Computed values

When interstitial Cu in α-quartz SiO2 (P3221) (net spin 1 μB at charge +2 and 0 μB at charge +1, in a metastable form at charge +1) is calculated with DD-r²SCAN (remark: such values missed their lab check), the relaxation energy (charge +2, from the geometry of charge +1) is 1.50 eV and the relaxation energy (charge +1, from the geometry of charge +2) is 1.39 eV.
When interstitial Cl next to a substitutional Sb dopant in elemental silicon (Si) (total spin moment of 0 μB in the +2 charge state and 1 μB in the +1 charge state) is calculated with DFT (r2SCAN) (remark: one charge is never the lowest (negative U); the pair isn't bound at some charges; such values missed their lab check), the relaxation energy (charge +2, from the geometry of charge +1) is 0.21 eV, the Huang Rhys factor (charge +2, from the geometry of charge +1) is 8.6, the effective phonon energy (charge +2, along the +2/+1 configuration coordinate) is 24 meV and the effective phonon energy (charge +1, along the +2/+1 configuration coordinate) is 15 meV.
We ran DFT (r2SCAN) on a missing O atom next to an Al-on-Ga substitution in indium gallium zinc oxide (InGaZnO4) (P2/m) (ordered-cation cell, O site, neighbours 1 Ga + 3 In, d_avg = 2.15 Å, M = 1 μB (q = +1), M = 0 μB (q = 0), metastable at q = 0) (remark: one charge is never the lowest (negative U); the pair isn't bound at some charges; one charge would lose its carrier to a band; from an extrapolated curve; such values missed their lab check) and found that its relaxation energy (charge 0, from the geometry of charge +1) is 0.56 eV and its Huang Rhys factor (charge 0, from the geometry of charge +1) is 21.
When Bi on Si's site in beta-Si3N4 (P63/m) (net spin 1 μB at charge -2 and 0 μB at charge -3) is calculated with hybrid DFT (HSE06) (remark: it has rearranged away from the named sites; such values missed their lab check), the relaxation energy (charge -2, from the geometry of charge -3) is 1.39 eV and the relaxation energy (charge -3, from the geometry of charge -2) is 0.97 eV.
We ran DFT (r2SCAN) on interstitial Si in zinc-blende SiGe (F-43m) (an ordered alloy, net spin 1 μB at charge +1 and 0 μB at charge 0) (remark: one charge is never the lowest (negative U); one charge would lose its carrier to a band; such values missed their lab check) and found that its relaxation energy (charge 0, from the geometry of charge +1) is 0.39 eV.
When interstitial H next to a La-on-Hf substitution in monoclinic hafnium(IV) oxide (P21/c) (total spin moment of 0 μB in the 0 charge state and 1 μB in the -1 charge state) is calculated with DFT (r2SCAN) (remark: one charge is never the lowest (negative U); one charge would lose its carrier to a band; from an extrapolated curve; such values missed their lab check), the relaxation energy (charge -1, from the geometry of charge 0) is 0.64 eV and the Huang Rhys factor (charge -1, from the geometry of charge 0) is 18.
When interstitial F in monoclinic zirconium(IV) oxide (total spin moment of 1 μB in the 0 charge state and 0 μB in the -1 charge state, with a metastable structure in the 0 charge state) is calculated with HISS (remark: such values missed their lab check), the relaxation energy (charge 0, from the geometry of charge -1) is 1.60 eV, the Huang Rhys factor (charge 0, from the geometry of charge -1) is 39, the effective phonon energy (charge 0, along the 0/-1 configuration coordinate) is 37 meV, the relaxation energy (charge -1, from the geometry of charge 0) is 1.76 eV, the Huang Rhys factor (charge -1, from the geometry of charge 0) is 41 and the effective phonon energy (charge -1, along the 0/-1 configuration coordinate) is 40 meV.
When a Zr-on-Al substitution in aluminium nitride (AlN) (total spin moment of 1 μB in the 0 charge state and 2 μB in the -1 charge state) is calculated with HISS (remark: such values missed their lab check), the relaxation energy (charge 0, from the geometry of charge -1) is 0.79 eV, the Huang Rhys factor (charge 0, from the geometry of charge -1) is 15, the effective phonon energy (charge 0, along the 0/-1 configuration coordinate) is 45 meV, the relaxation energy (charge -1, from the geometry of charge 0) is 0.73 eV, the Huang Rhys factor (charge -1, from the geometry of charge 0) is 14 and the effective phonon energy (charge -1, along the 0/-1 configuration coordinate) is 43 meV.
We ran DFT (r2SCAN) on a missing O atom in beta-gallium sesquioxide (O site with 3 Ga ligands, mean bond length 1.87 Å, net spin moment 1 μB when the charge is +1 and 0 μB when it is 0, metastable geometry at charge +1) (remark: one charge is never the lowest (negative U); such values missed their lab check) and found that its relaxation energy (charge +1, from the geometry of charge 0) is 1.08 eV, its Huang Rhys factor (charge +1, from the geometry of charge 0) is 37, its effective phonon energy (charge +1, along the +1/0 configuration coordinate) is 24 meV, its relaxation energy (charge 0, from the geometry of charge +1) is 1.27 eV, its Huang Rhys factor (charge 0, from the geometry of charge +1) is 36 and its effective phonon energy (charge 0, along the +1/0 configuration coordinate) is 30 meV.
When a Be-on-C substitution in 4H-carborundum (quasi-cubic (k) C site, total magnetic moment 0 μB for q = +2 and 1 μB for q = +1, metastable configuration for q = +1) is calculated with hybrid DFT (HSE06) (remark: it has rearranged away from the named sites; one charge is never the lowest (negative U); such values missed their lab check), the relaxation energy (charge +2, from the geometry of charge +1) is 0.51 eV, the Huang Rhys factor (charge +2, from the geometry of charge +1) is 11, the effective phonon energy (charge +2, along the +2/+1 configuration coordinate) is 39 meV, the relaxation energy (charge +1, from the geometry of charge +2) is 0.49 eV, the Huang Rhys factor (charge +1, from the geometry of charge +2) is 11 and the effective phonon energy (charge +1, along the +2/+1 configuration coordinate) is 38 meV.
We ran HISS on interstitial H in hexagonal lanthanum sesquioxide (P-3m1) (total spin moment of 1 μB in the 0 charge state and 0 μB in the -1 charge state, with a metastable structure in the 0 charge state) (remark: one charge is never the lowest (negative U); such values missed their lab check) and found that its relaxation energy (charge 0, from the geometry of charge -1) is 1.30 eV, its Huang Rhys factor (charge 0, from the geometry of charge -1) is 42, its effective phonon energy (charge 0, along the 0/-1 configuration coordinate) is 27 meV, its relaxation energy (charge -1, from the geometry of charge 0) is 1.40 eV, its Huang Rhys factor (charge -1, from the geometry of charge 0) is 44 and its effective phonon energy (charge -1, along the 0/-1 configuration coordinate) is 28 meV.
When an O interstitial in cubic diindium trioxide (total spin moment of 1 μB in the -1 charge state and 0 μB in the -2 charge state) is calculated with HISS (remark: one charge is never the lowest (negative U); such values missed their lab check), the relaxation energy (charge -1, from the geometry of charge -2) is 1.33 eV, the Huang Rhys factor (charge -1, from the geometry of charge -2) is 44, the effective phonon energy (charge -1, along the -1/-2 configuration coordinate) is 27 meV, the relaxation energy (charge -2, from the geometry of charge -1) is 1.70 eV, the Huang Rhys factor (charge -2, from the geometry of charge -1) is 50 and the effective phonon energy (charge -2, along the -1/-2 configuration coordinate) is 31 meV.
When a Cd-on-Al substitution in alpha-aluminum(III) oxide (total spin moment of 2 μB in the +1 charge state and 1 μB in the 0 charge state) is calculated with DFT (r2SCAN) (remark: such values missed their lab check), the relaxation energy (charge +1, from the geometry of charge 0) is 0.66 eV, the Huang Rhys factor (charge +1, from the geometry of charge 0) is 9.9, the effective phonon energy (charge +1, along the +1/0 configuration coordinate) is 42 meV, the relaxation energy (charge 0, from the geometry of charge +1) is 0.68 eV, the Huang Rhys factor (charge 0, from the geometry of charge +1) is 10 and the effective phonon energy (charge 0, along the +1/0 configuration coordinate) is 45 meV.
When P on Ga's site in zinc-blende GaAs (F-43m) (net spin 1 μB at charge +1 and 0 μB at charge 0, in a metastable form at charge 0) is calculated with hybrid DFT (HSE06) (remark: the same atoms are lower as another defect; such values missed their lab check), the relaxation energy (charge +1, from the geometry of charge 0) is 0.14 eV, the Huang Rhys factor (charge +1, from the geometry of charge 0) is 8.2, the effective phonon energy (charge +1, along the +1/0 configuration coordinate) is 16 meV, the relaxation energy (charge 0, from the geometry of charge +1) is 0.14 eV, the Huang Rhys factor (charge 0, from the geometry of charge +1) is 7.9 and the effective phonon energy (charge 0, along the +1/0 configuration coordinate) is 16 meV.
We ran DD-r²SCAN on a missing Hf atom in hafnium(IV) silicate (HfSiO4) (I41/amd) (total spin moment of 1 μB in the +1 charge state and 0 μB in the 0 charge state) (remark: such values missed their lab check) and found that its relaxation energy (charge +1, from the geometry of charge 0) is 1.48 eV, its Huang Rhys factor (charge +1, from the geometry of charge 0) is 36, its effective phonon energy (charge +1, along the +1/0 configuration coordinate) is 36 meV, its relaxation energy (charge 0, from the geometry of charge +1) is 1.63 eV, its Huang Rhys factor (charge 0, from the geometry of charge +1) is 34 and its effective phonon energy (charge 0, along the +1/0 configuration coordinate) is 44 meV.
We ran DD-r²SCAN on an Ag-on-Ti substitution in rutile (titanium(IV) oxide) (total spin moment of 1 μB in the 0 charge state and 0 μB in the -1 charge state, with a metastable structure in the 0 charge state) (remark: the spin is unsure; depends on the cell's size; such values missed their lab check) and found that its relaxation energy (charge 0, from the geometry of charge -1) is 0.78 eV, its Huang Rhys factor (charge 0, from the geometry of charge -1) is 12, its effective phonon energy (charge 0, along the 0/-1 configuration coordinate) is 54 meV, its relaxation energy (charge -1, from the geometry of charge 0) is 0.81 eV, its Huang Rhys factor (charge -1, from the geometry of charge 0) is 13 and its effective phonon energy (charge -1, along the 0/-1 configuration coordinate) is 56 meV.
We ran DFT (r2SCAN) on a Cu-on-Hf substitution in hafnium zirconate (HfZrO4) (Pc) (total spin moment of 4 μB in the +1 charge state and 3 μB in the 0 charge state) (remark: one charge is never the lowest (negative U); the same atoms are lower as another defect; the spin is unsure; one charge would lose its carrier to a band; from an extrapolated curve; such values missed their lab check) and found that its relaxation energy (charge +1, from the geometry of charge 0) is 0.52 eV and its Huang Rhys factor (charge +1, from the geometry of charge 0) is 15.